Computed values

- HfNi3Ge2 (C2/m), (100) surface: r2SCAN E_surf 1.71 J/m2
- Zr4BN3 (Pm-3m), (100) surface: r2SCAN+rVV10 E_surf 1.83 J/m2
- Bi3SbSe6(1 0 -1) surface (P21/m, #11): r2SCAN+rVV10 E_surf 0.32 J/m2
- ordered Hf0.5Zr1.5S3(1 3 1) surface (C2/m, #12): r2SCAN+rVV10 E_surf 0.80 J/m2
- ThGe2 (Cmmm), (041) surface: r2SCAN+rVV10 E_surf 1.33 J/m2
- chalcopyrite GeSb2Zn(1 1 4) surface: r2SCAN E_surf 0.59 J/m2
- Ag8In7Se8Te8Zr(1 0 -1) surface (C2, #5): r2SCAN+rVV10 E_surf 0.41 J/m2
- lithium tin selenide Li2SnSe3 (Cc, #9), (1 1 0) face: r2SCAN+rVV10 E_surf 0.42 J/m2
- bismuth magnesium oxide BiMg2O4 (Fd-3m, #227), (2 1 0) face: r2SCAN E_surf 1.05 J/m2
- Ag16Al15BiSe24Te8(1 -1 0) surface (P1, #1): r2SCAN E_surf 0.38 J/m2
- Dy3O12Sb5(1 0 0) surface (I-43m, #217): r2SCAN E_surf 0.84 J/m2
- hafnium tantalum nitride Hf4TaN4 (I4/m, #87), (3 1 0) face: r2SCAN E_surf 1.84 J/m2
- CSeY2(10-12) surface (P63/mmc, #194): r2SCAN+rVV10 E_surf 1.40 J/m2
- barium zirconium oxide Ba4ZrO6 (R-3c, #167), (10-10) face: r2SCAN E_surf 0.76 J/m2
- ordered Mg0.2Zn0.8O(1 0 1) surface (I-4m2, #119): r2SCAN+rVV10 (remark: may be polar) E_surf 1.60 J/m2
- hafnium tin hydride HfSn15H64 (P1, #1), (1 0 -2) face: r2SCAN+rVV10 E_surf 0.08 J/m2